* (001)Si/SiO2 structure (model no. 2), Si atom (bonded to 4 Si at 2.32 to 2.39 Å; 2.5 Å from the defect's centre; 1.4 Å into the Si from the interface) at an O vacancy with added H (charge 0; spin moment 1 μB; 1.1 Å into the Si from the interface) in a stack: PBEsol ΔSCF on HSE06 geometries (remark: atoms' shifts narrowly missed their lab check; one small model of the interface; the passivant doesn't stay bonded at the defect; the frozen core made Si's shifts 12% too large in test molecules) initial-state Si 2p binding energy shift relative to the same atom in the defect-free structure -0.48 eV, screening part of the defect-induced Si 2p core-level shift (same atom, with vs. without the defect) -0.28 eV
* indium gallium zinc oxide (InGaZnO4) in P2/m, No. 10, Sn–O defect pair (Sn_In–O_i), Ga and Zn ordered in rows, charge +1, C1 symmetry, local vibrational mode: the only one, mainly a stretch of O-O: PBEsol at r2SCAN's lattice (remark: its lab check passed, but had no case like this; the structure may be metastable in r2SCAN) wave number within the harmonic approximation 980 cm^-1
* hydroxylated α-cristobalite SiO2(101) (single silanols, 4.9 OH/nm²), O atom (in ClH2OSi; bonded to H and Si; accepting an H bond from O, donating an H bond to O) of the adsorbed product of the step O-SiHCl2* + H2O → O-SiHCl(OH)* + HCl (earlier: SiHCl3 binds at O-H and loses Cl as HCl), adsorbed at an areal density of 0.61/nm²: HSE06 ΔSCF on r2SCAN+rVV10 geometries (remark: its lab check passed, but had no case like this; the product may have lower forms) BE(O 1s) relative to E_vac of the surface prior to adsorption (single-line experimental calibration) 538.45 eV, oxygen 1s core-electron binding energy shift (ΔCEBE) from the same level in the substrate 0.50 eV
* gas-phase ion-pair dissociation e⁻ + LuF2 → LuF⁺ + F⁻ + e⁻: ωB97M-V//ωB97X-D3(BJ) (remark: not checked against measurements) thermodynamic threshold energy at 0 K 9.58 eV
* polar o-phase HfO2 with Si replacing 12.5% of the cations plane by plane, in adjacent cation planes normal to its a axis, Hf28Si4O64 cell at its equilibrium lattice parameters: HSE06 hybrid DFT (remark: not checked against measurements) unit-cell parameter a 5.192 Å, b-axis lattice parameter 4.986 Å, c lattice parameter 5.038 Å
* non-crystalline HfO2, reaction Hf-O + HBr → Hf-Br + H-O of one molecule with one Hf-O bond, single site chosen for a low-energy product: bond length 2.08 Å, Hf under attack bound to 6 O, departing O bound to 3 Hf with angles of 111° and 139° to that bond: r2SCAN+rVV10 (remark: a learned potential made the glass) theoretical Eg(Γ) before the molecule arrives 4.54 eV
* sinoite (disilicon dinitride oxide), oxygen–silicon divacancy (V_O–V_Si), charge -3, spin 1/2, about C1 symmetry, nucleus: N with 3 Si at 1.72 to 1.76 Å, 1.76 Å from the atom with the most spin: r2SCAN on HSE06 geometries ¹⁴N nuclear quadrupole coupling constant -1.98 MHz, N↑ − N↓ in the atom's Voronoi cell 0.090 electrons
* zinc(II) bromide (ZnBr2) in I41/acd, No. 142: optB88-vdW//rev-vdW-DF2 (remark: not checked against measurements) ΔfH at T = 298 K, harmonic, referenced to Zn(s) + Br2(g) at p(Br2) = 1 bar -1.140 eV atom⁻¹
* gaseous InMe2(OSiH3), name: dimethyl(siloxo)indium: binary-encounter-Bethe (BEB) theory on Hartree-Fock orbitals with an ωB97M-V threshold (remark: not checked against measurements) total electron ionization cross section at 10 eV 0.0383 Å², total electron ionization cross section at 12 eV 0.435 Å², total electron ionization cross section at 15 eV 1.73 Å², total electron ionization cross section at 20 eV 5.18 Å², total electron ionization cross section at 30 eV 9.97 Å², total electron ionization cross section at 50 eV 14.1 Å²
* interstitial Si inside the layer in free-standing monolayer 2H-MoS2: r2SCAN+rVV10 (remark: the same atoms are lower as another defect; such values missed their lab check) (1+/0) defect level above the top of the valence band 0.15 eV, (1+/0) defect level below the bottom of the conduction band 1.62 eV, CTL (+1/0) w.r.t. vacuum -6.01 eV, (0/1-) defect level above the top of the valence band 1.92 eV, (0/1-) defect level below the bottom of the conduction band -0.15 eV, CTL (0/-1) w.r.t. vacuum -4.24 eV
* β-gallium sesquioxide, Ga self-interstitial (Ga_i), total spin moment of 0 μB in the +3 charge state and 1 μB in the +2 charge state: DD-r2SCAN (remark: one charge is never the lowest (negative U)) generalised configuration coordinate offset ΔQ between the +3 and +2 charge states 3.11 amu^½ Å, ΔR_max between charge states +3 and +2 0.21 Å
* formation of C* and O* from CO* on Mo(110) already covered by 7.1 CO per nm², 1.12 nm² of surface per periodic cell: RPBE//rev-vdW-DF2 (remark: the barrier may be too high, as the path starts above the reactants' lowest state) energy barrier for the surface reaction from the adsorbed initial state 1.42 eV, ETS(covered) − ETS(clean), both relative to the gas phase 0.83 eV